Computed values

Compound & Space group & Functional & Result \\
\hline
Mg$_{4}$Ir$_{7}$P$_{6}$ & No. 229 & DFT-r2SCAN & mean Bader charge (Mg) 1.68 e; mean Bader charge (Ir) -0.65 e; mean Bader charge (P) -0.37 e \\
K$_{3}$CeP$_{2}$S$_{8}$ & No. 14 & r²SCAN+rVV10 & mean Bader charge (K) 0.85 e; mean Bader charge (Ce) 1.90 e; mean Bader charge (P) 1.66 e; mean Bader charge (S) -0.97 e \\
MoMn$_{2}$GeN & No. 123 & DFT-r2SCAN & mean Bader charge (Mo) 0.77 e; mean Bader charge (Mn) 0.79 e; mean Bader charge (Ge) -0.72 e; mean Bader charge (N) -1.63 e \\
Pb(NH$_{3}$)$_{2}$F$_{2}$ & No. 12 & r²SCAN+rVV10 & mean Bader charge (Pb) 1.50 e; mean Bader charge (N) -1.21 e; mean Bader charge (H) 0.42 e; mean Bader charge (F) -0.81 e \\
LaYCuAg & No. 216 & DFT-r2SCAN & mean Bader charge (La) 1.28 e; mean Bader charge (Y) 1.52 e; mean Bader charge (Cu) -1.32 e; mean Bader charge (Ag) -1.48 e \\
NiRh$_{3}$Pt$_{12}$ & No. 123 & DFT-r2SCAN & mean Bader charge (Ni) 0.54 e; mean Bader charge (Rh) 0.29 e; mean Bader charge (Pt) -0.12 e \\
Ba$_{2}$RhCuN & No. 123 & r²SCAN+rVV10 & mean Bader charge (Ba) 1.21 e; mean Bader charge (Rh) -0.29 e; mean Bader charge (Cu) -0.84 e; mean Bader charge (N) -1.29 e \\
ScPt$_{2}$Sn$_{2}$ & No. 11 & DFT-r2SCAN & mean Bader charge (Sc) 1.67 e; mean Bader charge (Pt) -1.39 e; mean Bader charge (Sn) 0.56 e \\
Ba$_{3}$Au$_{4}$Zn$_{7}$ & No. 12 & DFT-r2SCAN & mean Bader charge (Ba) 1.29 e; mean Bader charge (Au) -1.06 e; mean Bader charge (Zn) 0.05 e \\
Sc$_{8}$Ge$_{3}$SbTe$_{4}$ & No. 166 & DFT-r2SCAN & mean Bader charge (Sc) 1.60 e; mean Bader charge (Ge) -1.94 e; mean Bader charge (Sb) -1.65 e; mean Bader charge (Te) -1.33 e \\
UIr3B2 & P6/mmm & DFT-r2SCAN & mean Bader charge (U) 1.66 e; mean Bader charge (Ir) -0.57 e; mean Bader charge (B) 0.03 e \\
ZrRuC & P-62m & DFT-r2SCAN & mean Bader charge (Zr) 1.78 e; mean Bader charge (Ru) -0.34 e; mean Bader charge (C) -1.44 e \\
BaLaAg$_{2}$ & No. 11 & DFT-r2SCAN & mean Bader charge (Ba) 1.08 e; mean Bader charge (La) 1.26 e; mean Bader charge (Ag) -1.17 e \\
YZrIr & Pnma & DFT-r2SCAN & mean Bader charge (Y) 1.58 e; mean Bader charge (Zr) 1.33 e; mean Bader charge (Ir) -2.91 e \\
HfTi$_{2}$Ni$_{4}$As$_{4}$ & No. 6 & DFT-r2SCAN & mean Bader charge (Hf) 1.62 e; mean Bader charge (Ti) 1.44 e; mean Bader charge (Ni) -0.20 e; mean Bader charge (As) -0.93 e \\
Zr6Cu5Zn & Immm & DFT-r2SCAN & mean Bader charge (Zr) 1.24 e; mean Bader charge (Cu) -1.27 e; mean Bader charge (Zn) -1.09 e \\